NF3 (nitrogen trifluoride) (space group P-1) / BSE on r2SCAN / linear dichroism at the F 1s absorption edge 14.39 Mb / redshift of the first fluorine K-edge peak from the conduction band onset by the Bethe-Salpeter equation 8.3 eV
OF2 (oxygen difluoride) (space group Imm2) / BSE on r2SCAN / linear dichroism at the F 1s absorption edge 10.90 Mb / redshift of the first fluorine K-edge peak from the conduction band onset by the Bethe-Salpeter equation 8.3 eV
NO2F (nitryl fluoride) (space group Aea2) / BSE on r2SCAN / linear dichroism at the F 1s absorption edge 12.48 Mb / redshift of the first fluorine K-edge peak from the conduction band onset by the Bethe-Salpeter equation 6.6 eV
NaGa(BO3)F (space group P-6) / BSE on r2SCAN / linear dichroism at the F 1s absorption edge 2.27 Mb / redshift of the first fluorine K-edge peak from the conduction band onset by the Bethe-Salpeter equation 0.2 eV
NbSbF10 (space group P-1) / BSE on r2SCAN / linear dichroism at the F 1s absorption edge 3.50 Mb / redshift of the first fluorine K-edge peak from the conduction band onset by the Bethe-Salpeter equation 4.9 eV
ClO3F (space group R3m) / BSE on r2SCAN / linear dichroism at the F 1s absorption edge 11.19 Mb / redshift of the first fluorine K-edge peak from the conduction band onset by the Bethe-Salpeter equation 6.9 eV
SiF (silicon monofluoride) (space group P-3m1) / BSE on r2SCAN / linear dichroism at the F 1s absorption edge 1.51 Mb / redshift of the first fluorine K-edge peak from the conduction band onset by the Bethe-Salpeter equation 0.5 eV